Simulation summary

PET-MAD-S 1.6 (machine-learned potential) gives PdTi<sub>2</sub>Ge<sub>2</sub> (P4/mbm) a ΔE<sub>f</sub> of -0.63 eV atom⁻¹.
HSE06 hybrid DFT predicts that YAu3 (Pmmn) has a ΔE<sub>f</sub> of -0.73 eV atom⁻¹.
PET-MAD-S 1.6 (machine-learned potential) predicts that NaAcPo<sub>2</sub> (R-3m) has a ΔE<sub>f</sub> of -1.40 eV atom⁻¹.
HSE06 hybrid DFT gives YIr<sub>4</sub>Ga<sub>6</sub> (I-42m) (remark: doubtful: it includes the strain energy of another functional's geometry) a ΔE<sub>f</sub> of -0.63 eV atom⁻¹.
HSE06 hybrid DFT gives Sn<sub>2</sub>GeTe<sub>4</sub> (C2/m) a ΔE<sub>f</sub> of -0.13 eV atom⁻¹.
PET-OMat-S (machine-learned potential) gives an isolated sheet of PtV<sub>2</sub>Te<sub>6</sub> (C2/m) (1 monolayer) (remark: doubtful: it includes the strain energy of another functional's geometry) a ΔE<sub>f</sub> of -0.33 eV atom⁻¹.
DFT-LDA predicts that a sheet of ScSb5Se3Te6 (Cm) (1 layer) (remark: doubtful: it includes the strain energy of another functional's geometry) has a ΔE<sub>f</sub> of -0.33 eV atom⁻¹.
r2SCAN meta-GGA predicts that LuAlH<sub>6</sub> (Fm-3m) has a ΔE<sub>f</sub> of -0.17 eV atom⁻¹.
DFT (PBEsol) predicts that layered antiperovskite Na<sub>4</sub>OI<sub>2</sub> has a ΔE<sub>f</sub> of -1.37 eV atom⁻¹.
PET-MAD-S 1.6 (machine-learned potential) predicts that Ge<sub>2</sub>CSn<sub>3</sub>Si<sub>2</sub> (Cm) has a ΔE<sub>f</sub> of 0.28 eV atom⁻¹.
rVV10 predicts that NaAlP<sub>2</sub>Se<sub>6</sub> (C2) has a ΔE<sub>f</sub> of -0.46 eV atom⁻¹.
rev-vdW-DF2 gives AgGaSeS (Pc) (remark: doubtful: it includes the strain energy of another functional's geometry) a ΔE<sub>f</sub> of -0.48 eV atom⁻¹.
DFT (PBEsol) gives Mn<sub>4</sub>Fe<sub>2</sub>Pt<sub>2</sub>PdNi (I4mm) a ΔE<sub>f</sub> of -0.04 eV atom⁻¹.
DFT (PBEsol) gives MgAg<sub>2</sub>Cu (I4/mmm) a ΔE<sub>f</sub> of -0.09 eV atom⁻¹.
PET-MAD-S 1.6 (machine-learned potential) gives Ru<sub>7</sub>Ir<sub>5</sub> (P3m1) a ΔE<sub>f</sub> of -0.03 eV atom⁻¹.
mBEEF gives Zr<sub>2</sub>TaSe<sub>6</sub> (C2/m) (remark: doubtful: it includes the strain energy of another functional's geometry) a ΔE<sub>f</sub> of -1.16 eV atom⁻¹.